- S1 Se1 W1 [P3m1], two-dimensional crystal, layer count 1: GGA-PBEsol (remark: doubtful) ionization energy 5.80 eV
- O4 Sn1 Ti1(100) surface [I-4m2], thickness t = 3.8 Å: LDA ionization energy 8.05 eV
- As1 Ga3 P1 Sb1(11-20) surface [P3m1], thickness t = 4.1 Å: GGA-PBEsol ionization energy 5.19 eV
- ordered In$_{0.25}$Ga$_{0.75}$Se, two-dimensional crystal: GGA-PBE (remark: doubtful) ionization energy 5.80 eV
- InTe (indium monotelluride) [R3m], two-dimensional crystal, 3-layer-thick film: PBEsol+D3(BJ) (remark: doubtful) ionization energy 4.84 eV
- ordered InP$_{0.4}$As$_{0.2}$Sb$_{0.4}$(010) surface [Cm], thickness t = 6.5 Å: PBE+D3(BJ) ionization energy 4.77 eV
- S5 Se1 W3 [Cm], two-dimensional crystal, layer count 1: HSE06@PBE (remark: doubtful) ionization energy 5.66 eV
- Ga5As2Sb3 [R3m], (11-20) surface, 6.4 Å film: GGA-PBE ionization energy 4.76 eV
- Bi1 Sb5 Se2 Te7 [Cm], two-dimensional crystal, layer count 1: rev-vdW-DF2 (remark: doubtful) ionization energy 5.33 eV
- Al6 As1 P3 Sb2(100) surface [C2], thickness t = 18.4 Å: GGA-PBE ionization energy 5.18 eV
- SnSSe [P3m1], sheet, 4 layers: r²SCAN+D3(BJ) (remark: doubtful) ionization energy 6.50 eV
- diamond cubic silicon(001) surface, 9.5 Å layer with hydrogen surface passivation: HSE06 ionization energy 5.55 eV
- Zn2STe [R3m], (11-20) surface, 8.1 Å film: HSE06@PBE ionization energy 6.00 eV
- fluorite cadmium fluoride(110) surface, thickness t = 3.8 Å: PBE0@PBE ionization energy 9.90 eV [experiment: CdF2 (Fm-3m): ionisation energy = 11.7 eV (photoemission threshold, Ar-sputtered and annealed surface, UPS)]
- paraguanajuatite (bismuth selenide), two-dimensional crystal, 2-layer-thick film: rSCAN ionization energy 5.80 eV
- Bi1 Sb1 Se1 Te2 [R3m], two-dimensional crystal, 2-layer-thick film: rev-vdW-DF2 (remark: doubtful) ionization energy 5.13 eV
- Al1 In1 O3(11-20) surface [R3c], thickness t = 10.3 Å: GGA-PBEsol ionization energy 6.65 eV
- 4H-tin disulfide, two-dimensional crystal, 4-layer-thick film: LDA (remark: doubtful) ionization energy 6.79 eV [experiment: SnS2 (P-3m1): ionisation energy = 6.54 eV]
- KAg3Se2 [C2/m], (100) surface, 7.5 Å film: GGA-PBE ionization energy 4.03 eV
- orthorhombic magnesium silicon nitride(100) surface [Pna2$_1$], thickness t = 13.3 Å: revPBE ionization energy 4.65 eV
- AlN (aluminum nitride), (110)-oriented film, about 11 Å thick, with gallium in place of the outermost aluminum: HSE06 ionization energy 6.81 eV
- CaCuP [P63/mmc], (11-20) surface, 6.0 Å film: r²SCAN ionization energy 4.20 eV
- wurtzite gallium nitride(10-10) surface, thickness t = 5.5 Å: RPBE ionization energy 5.58 eV [experiment: GaN (P63mc): ionisation energy = 7.5 eV (p-type; sum of electron affinity and band gap)]
- Ag2CO3 [P21/m], (001) surface, 4.9 Å film: r²SCAN ionization energy 5.92 eV